DFT results

Formula	Symmetry	Case	Functional	Surface formation energy [J m-2]	observed
HfZrH4	C2/m	(010) surface, 3.5 Å film	PBEsol	1.90	-
cubic cobalt (Co)	Fm-3m, #225	(111) face, t<sub>film</sub> = 12.0 Å	MACE-MPA-0 (machine-learned potential)	2.26	Co (Fm-3m): mean surface energy 2.282 J/m² (high temperature, near melting point)